Simulation summary

According to r2SCAN, Zr<sub>4</sub>Rh<sub>4</sub>In<sub>3</sub>Ga (space group Imm2) has a mean separation ⟨d⟩ between indium and its 3 closest neighbors of 2.661 Å. At the r2SCAN level, Zr<sub>2</sub>Rh<sub>2</sub>InGa (space group Amm2) shows a mean separation ⟨d⟩ between indium and its 3 closest neighbors of 2.599 Å. According to rev-vdW-DF2, In<sub>2</sub>GaS<sub>4</sub> (space group P2<sub>1</sub>/m) has a mean separation ⟨d⟩ between indium and its 3 closest neighbors of 2.614 Å and a mean separation ⟨d⟩ between gallium and its 3 closest neighbors of 2.372 Å.